Simulation summary

gaseous triplet Cu(C2H5)ClI by ωB97X-D3(BJ) (remark: a species has a lower, rearranged form; a species is a high-lying triplet, not what would really form) => molecular dipole moment 4.94 D
isolated neutral Na–Bi diatomic system, lowest state found, positive when the dipole vector (− to +) points toward Bi by scalar-relativistic r2SCAN => dipole moment with the atoms 0.6 Å apart 3.03 D, dipole moment with the atoms 0.7 Å apart 1.56 D, dipole moment with the atoms 0.8 Å apart -1.42 D, dipole moment with the atoms 0.9 Å apart -4.51 D, dipole moment with the atoms 1 Å apart -3.76 D, dipole moment with the atoms 1.1 Å apart -3.80 D
gaseous In2(C4H10N2O2)(iPr)4 (C4H10N2O2 has SMILES CN([O-])CCN(C)[O-]), from the crystal with space group P-1, 2 formula units per primitive cell, hypothetical packing copied from the Ga analogue by rev-vdW-DF2 => molecular dipole moment 3.39 D, ⟨In–O⟩ 2.162 Å, ⟨In–C⟩ 2.203 Å, ⟨In–N⟩ 2.338 Å
gaseous Al(allyl)3 by PBE0-D3(BJ) => μ 0.37 D, ε_HOMO -6.28 eV, theoretical E_LUMO − E_HOMO 5.38 eV, ZPE 551.4 kJ/mol, standard molar entropy at 298 K 474 J/(mol K), calculated harmonic wavenumber of the strongest IR absorption band 902 cm^-1
an isolated pair of neutral Li and Ar atoms, lowest electronic state found, positive if the Ar end is positive by scalar-relativistic r2SCAN => dipole moment with the atoms 0.6 Å apart 2.08 D, dipole moment with the atoms 0.7 Å apart 2.40 D, dipole moment with the atoms 0.8 Å apart 2.25 D, dipole moment with the atoms 0.9 Å apart 2.47 D, dipole moment with the atoms 1 Å apart 2.82 D, dipole moment with the atoms 1.1 Å apart 3.09 D
gaseous Zr(tBu)(NMe2)3 by PBE0-D3(BJ) => μ 1.86 D, ε_HOMO -5.52 eV, theoretical E_LUMO − E_HOMO 5.19 eV, ZPE 954.7 kJ/mol, standard molar entropy at 298 K 636 J/(mol K), calculated harmonic wavenumber of the strongest IR absorption band 2962 cm^-1
gaseous SnMe3Et by PBE0-D3(BJ) => μ 0.15 D, ε_HOMO -7.18 eV, theoretical E_LUMO − E_HOMO 6.84 eV, ZPE 452.8 kJ/mol, standard molar entropy at 298 K 449 J/(mol K), calculated harmonic wavenumber of the strongest IR absorption band 776 cm^-1
an isolated pair of neutral Li and Ne atoms, lowest electronic state found, positive if the Ne end is positive by scalar-relativistic r2SCAN => dipole moment with the atoms 0.25 Å apart -0.79 D, dipole moment with the atoms 0.3 Å apart -1.12 D, dipole moment with the atoms 0.35 Å apart -1.31 D, dipole moment with the atoms 0.4 Å apart -1.38 D, dipole moment with the atoms 0.45 Å apart -1.38 D, dipole moment with the atoms 0.5 Å apart -0.90 D
isolated neutral Na–La diatomic system, lowest state found, positive when the dipole vector (− to +) points toward La by scalar-relativistic r2SCAN => dipole moment with the atoms 1.8 Å apart 0.68 D, dipole moment with the atoms 2 Å apart 0.21 D, dipole moment with the atoms 2.2 Å apart -0.25 D, dipole moment with the atoms 2.4 Å apart -0.67 D, dipole moment with the atoms 2.6 Å apart -0.91 D, dipole moment with the atoms 2.8 Å apart 0.49 D
gaseous Mo(CH2CHCH2)(C2H5)CpI(CO) by ωB97X-D3(BJ) => molecular dipole moment 6.07 D
gaseous TaCl(OiPr)4 by PBE0-D3(BJ) => μ 1.53 D, ε_HOMO -7.86 eV, theoretical E_LUMO − E_HOMO 7.11 eV, ZPE 1034.5 kJ/mol, standard molar entropy at 298 K 745 J/(mol K), calculated harmonic wavenumber of the strongest IR absorption band 1040 cm^-1
gaseous Sc(N(CH3)2)Cl2 by ωB97X-D3(BJ) => molecular dipole moment 3.51 D